Q: What does the study of adsorption in HSE06+D4 (starting from r2SCAN+rVV10's structures) give for the (102) surface plane of Mg3Te4Zn (space group I-42m, No. 121) (slab: large)?
A: The energy of adsorption of CO from the D4-corrected HSE06 hybrid functional is -0.52 eV.

Q: What does the study of adsorption in HSE06+D4 (starting from r2SCAN's structures) give for the (110) surface of Ni2Te3O8 (space group C2/c)?
A: The energy of adsorption of CO from the D4-corrected HSE06 hybrid functional is -0.48 eV.